Al₂SSe₂ (space group Imm2), neutral selenium monovacancy, supercell of 45 atoms
functional: CAM-B3LYP
calculated widest band gap in the vicinity of the Fermi level: 4.906 eV
calculated occupied-unoccupied gap: 4.906 eV

GaAl4BN6 (space group P3), neutral B vacancy, 72-atom cell
functional: DFT (PBEsol)
calculated widest band gap in the vicinity of the Fermi level: 2.826 eV
calculated occupied-unoccupied gap: 0.353 eV

MgS₂SeZn₂ (space group P3m1), neutral magnesium monovacancy (next to 4 S), supercell of 48 atoms
functional: DFT (PBEsol)
remark: doubtful: the moment doesn't fit the electron count, so bands are partly filled on this k-mesh
calculated widest band gap in the vicinity of the Fermi level: 1.768 eV
calculated occupied-unoccupied gap: 0.000 eV

Rb2Se2O7 (space group C2/c)
functional: r2SCAN-L
calculated widest band gap in the vicinity of the Fermi level: 3.715 eV
calculated occupied-unoccupied gap: 3.715 eV